Simulation summary

## intermetallic BaZnInGa2 (Imm2)
MACE-MPA-0 (machine-learned potential) results
arithmetic mean of the Voigt and Reuss shear moduli: 25.50 GPa
polycrystalline Young's modulus (Hill): 63.43 GPa
νH: 0.244
longitudinal sound velocity vl (polycrystalline): 3.489 km/s
transverse wave speed cT in a polycrystalline solid: 2.031 km/s
Debye temperature from elastic constants: 230.8 K

## Al2Ga2As3Sb (Amm2)
PET-OMat-S+D3(BJ) (machine-learned potential) results
cell volume per atom: 24.4 Å³ per atom

## CdO (I4/m), +2.4% uniaxial strain along [100]
r²SCAN results
lowest optical-branch frequency at the BZ center (negative for an imaginary mode): 37.91 1/cm

## Li2CaMgBr4Cl2 (P1), -2% uniaxial deformation along [010]
HSE06 results
calculated E_gap: 5.92 eV

## MgTiO3 (magnesium titanium oxide) (Cmcm)
PBEsol results
electron effective mass m*: 1.10 m_e

## SrGeF6 (Fm-3m)
PBEsol results
static dielectric constant κ: 4.5

## YScGe2 (yttrium scandium germanide) (Amm2)
SevenNet-0 (machine-learned potential) results
incompressibility: 83 GPa

## BaSrNi2O6 (barium strontium nickel oxide) (Fm-3m)
PET-OMat-S (machine-learned potential) results
arithmetic mean of the Voigt and Reuss shear moduli: 38.76 GPa
polycrystalline Young's modulus (Hill): 103.6 GPa
largest normal-mode wavenumber at the simulation cell's Brillouin-zone center: 472.3 1/cm
νH: 0.337
longitudinal sound velocity vl (polycrystalline): 5.210 km/s
transverse wave speed cT in a polycrystalline solid: 2.586 km/s

## InGaAl2N4 (indium gallium aluminum nitride) (I-42m), -1.2% equibiaxial strain in (001)
PBEsol on HSE06 bands + SOC results
orientation-averaged electron mobility at 300 K: 863.0 cm²/(V s)
average in-plane electron mobility at 300 K (strain plane): 891.3 cm²/(V s)
mobility of electrons along the normal to the strained plane at T = 300 K: 806.2 cm²/(V s)
μh (300 K, directional average): 55.65 cm²/(V s)
⟨μh⟩ in the strained plane (300 K): 57.26 cm²/(V s)
hole mobility perpendicular to the strained plane at 300 K: 52.41 cm²/(V s)

## Pd4Se (palladium selenide) (P-421c), -3% equibiaxial strain in (001)
PBEsol+DMFT results
largest persistent d-electron local moment in the paramagnet: 0.026 μB
largest instantaneous d-shell moment m_inst: 0.696 μB
effective mass enhancement: 1.078

## ScI3 (scandium iodide) (R-3), +1.5% equibiaxial strain in (0001)
rVV10 results
remark: without LO-TO splitting
highest-frequency Γ mode without LO–TO splitting: 236 1/cm

## Cu3PTe4 (P-43m)
PBEsol results
incompressibility: 63 GPa

## LuGa2AlO6 (lutetium gallium aluminum oxide) (R-3)
MACE-MPA-0 (machine-learned potential) results
incompressibility: 161 GPa

## Ta2HfAsP2 (Amm2)
PET-MAD-S 1.6 (machine-learned potential) results
cell volume per atom: 16.9 Å³ per atom

## W2TiMoTe8 (P-6m2), -1.5% uniaxial strain along [11-20]
HISS results
remark: doubtful
calculated minimum direct band gap: 0.660 eV

## intermetallic LaYPt2 (Amm2), +1.6% equibiaxial strain in (001)
r²SCAN results
lowest optical-branch frequency at the BZ center (negative for an imaginary mode): 62.56 1/cm